Task: estimate the r2SCAN result for SrMg3Al2 [C2/m].
Answer: mean Bader basin volume (Sr) 22.5 Å³, mean Bader basin volume (Mg) 10.2 Å³ and mean Bader basin volume (Al) 50.2 Å³

Task: estimate the r2SCAN result for sulvanite-type copper niobium selenide.
Answer: mean Bader basin volume (Cu) 15.0 Å³, mean Bader basin volume (Nb) 14.0 Å³ and mean Bader basin volume (Se) 30.6 Å³

Task: estimate the r2SCAN result for monoclinic cesium rubidium gold fluoride CsRbAuF$_6$ [Cm, No. 8].
Answer: mean Bader basin volume (Cs) 31.6 Å³, mean Bader basin volume (Rb) 25.8 Å³, mean Bader basin volume (Au) 13.2 Å³ and mean Bader basin volume (F) 15.3 Å³

Task: estimate the r2SCAN+U result for monoclinic cesium lithium nickel fluoride Cs$_2$Li$_2$NiF$_6$ [C2/m, No. 12].
Answer: mean Bader basin volume (Cs) 29.4 Å³, mean Bader basin volume (Li) 3.0 Å³, mean Bader basin volume (Ni) 9.4 Å³ and mean Bader basin volume (F) 14.8 Å³

Task: estimate the r2SCAN+rVV10 result for C13H14BrNO3 [C2].
Answer: mean Bader basin volume (C) 8.9 Å³, mean Bader basin volume (H) 6.4 Å³, mean Bader basin volume (O) 15.1 Å³, mean Bader basin volume (N) 10.4 Å³ and mean Bader basin volume (Br) 36.2 Å³

Task: estimate the r2SCAN+rVV10 result for triclinic C$_2$H$_8$CdN$_4$O$_8$Re$_2$S$_2$ [P-1, No. 2].
Answer: mean Bader basin volume (S) 27.2 Å³

Task: estimate the r2SCAN result for monoclinic BaSnGeO$_5$ [C2/c, No. 15].
Answer: mean Bader basin volume (Ba) 22.9 Å³, mean Bader basin volume (Sn) 10.1 Å³, mean Bader basin volume (Ge) 8.1 Å³ and mean Bader basin volume (O) 14.9 Å³

Task: estimate the r2SCAN result for La3RhCu2In3 [P-62m].
Answer: mean Bader basin volume (La) 23.8 Å³, mean Bader basin volume (Rh) 23.0 Å³, mean Bader basin volume (Cu) 22.0 Å³ and mean Bader basin volume (In) 24.4 Å³

Q: What does r2SCAN+rVV10 give for triclinic C$_{12}$H$_8$Br$_2$HgN$_4$ [P-1, No. 2]?
A: The mean Bader basin volume (Hg) is 24.1 Å³, the mean Bader basin volume (C) is 10.2 Å³, the mean Bader basin volume (N) is 18.4 Å³, the mean Bader basin volume (H) is 6.1 Å³ and the mean Bader basin volume (Br) is 39.7 Å³.

Q: What does r2SCAN+rVV10 give for tetragonal Rb$_2$Ca$_2$SbP [P4mm, No. 99]?
A: The mean Bader basin volume (Rb) is 33.6 Å³, the mean Bader basin volume (Ca) is 16.1 Å³, the mean Bader basin volume (Sb) is 63.6 Å³ and the mean Bader basin volume (P) is 54.1 Å³.

Q: What does r2SCAN give for rhombohedral barium bismuth oxide Ba$_4$BiO$_6$ [R-3c, No. 167]?
A: The mean Bader basin volume (Ba) is 24.7 Å³, the mean Bader basin volume (Bi) is 15.0 Å³ and the mean Bader basin volume (O) is 16.1 Å³.

Task: estimate the r2SCAN+U result for KCu2SnF8 [P-1].
Answer: mean Bader basin volume (K) 19.6 Å³, mean Bader basin volume (Cu) 12.7 Å³, mean Bader basin volume (Sn) 9.3 Å³ and mean Bader basin volume (F) 15.3 Å³

Q: What does r2SCAN give for Heusler Ni$_2$HfAl?
A: The mean Bader basin volume (Ni) is 16.8 Å³, the mean Bader basin volume (Hf) is 12.8 Å³ and the mean Bader basin volume (Al) is 8.8 Å³.

Task: estimate the r2SCAN result for orthorhombic Ta-Fe-Co compound Ta$_2$FeCo [Amm2, No. 38].
Answer: mean Bader basin volume (Ta) 14.0 Å³, mean Bader basin volume (Fe) 14.2 Å³ and mean Bader basin volume (Co) 14.3 Å³

Task: estimate the r2SCAN+U result for cubic Na$_3$VP$_3$O$_9$N [P2$_1$3, No. 198].
Answer: mean Bader basin volume (Na) 9.2 Å³, mean Bader basin volume (V) 7.8 Å³, mean Bader basin volume (P) 3.0 Å³, mean Bader basin volume (O) 16.7 Å³ and mean Bader basin volume (N) 14.6 Å³

Task: estimate the r2SCAN+rVV10 result for tetragonal Cs$_7$O$_2$Br$_3$ [I4/mmm, No. 139].
Answer: mean Bader basin volume (Cs) 38.3 Å³, mean Bader basin volume (O) 18.5 Å³ and mean Bader basin volume (Br) 48.4 Å³

Q: What does r2SCAN give for tetragonal Ba-Pd-Pt-Sn compound Ba$_2$Pd$_3$PtSn$_4$ [P-4m2, No. 115]?
A: The mean Bader basin volume (Ba) is 26.0 Å³, the mean Bader basin volume (Pd) is 24.0 Å³, the mean Bader basin volume (Pt) is 26.3 Å³ and the mean Bader basin volume (Sn) is 23.7 Å³.

Task: estimate the r2SCAN result for orthorhombic Sr-Hg-Al compound SrHgAl [Imm2, No. 44].
Answer: mean Bader basin volume (Sr) 20.0 Å³, mean Bader basin volume (Hg) 36.5 Å³ and mean Bader basin volume (Al) 22.2 Å³

Q: What does r2SCAN+rVV10 give for Rb6AuI2Cl3 [C2/m]?
A: The mean Bader basin volume (Rb) is 29.6 Å³, the mean Bader basin volume (Au) is 53.7 Å³, the mean Bader basin volume (I) is 60.3 Å³ and the mean Bader basin volume (Cl) is 41.2 Å³.

Q: What does r2SCAN give for LaAuAl [P-6m2]?
A: The mean Bader basin volume (La) is 22.5 Å³, the mean Bader basin volume (Au) is 33.2 Å³ and the mean Bader basin volume (Al) is 16.6 Å³.

Q: What does r2SCAN+rVV10 give for triclinic C$_{10}$H$_{10}$N$_4$O [P-1, No. 2]?
A: The mean Bader basin volume (C) is 9.4 Å³, the mean Bader basin volume (H) is 5.2 Å³, the mean Bader basin volume (O) is 20.4 Å³ and the mean Bader basin volume (N) is 13.2 Å³.

Task: estimate the r2SCAN+rVV10 result for orthorhombic rubidium lithium cerium selenide RbLiCe$_2$Se$_4$ [Cmcm, No. 63].
Answer: mean Bader basin volume (Rb) 28.4 Å³, mean Bader basin volume (Li) 3.6 Å³, mean Bader basin volume (Ce) 21.6 Å³ and mean Bader basin volume (Se) 39.7 Å³

Q: What does r2SCAN+rVV10 give for triclinic C$_{16}$H$_{15}$N$_3$O$_2$S [P-1, No. 2]?
A: The mean Bader basin volume (C) is 10.8 Å³, the mean Bader basin volume (H) is 6.5 Å³, the mean Bader basin volume (O) is 18.3 Å³, the mean Bader basin volume (N) is 12.7 Å³ and the mean Bader basin volume (S) is 6.8 Å³.

Task: estimate the r2SCAN result for cubic Nb-Cr-Ga compound Nb$_6$CrGa [Pm-3, No. 200].
Answer: mean Bader basin volume (Nb) 17.2 Å³, mean Bader basin volume (Cr) 15.4 Å³ and mean Bader basin volume (Ga) 18.3 Å³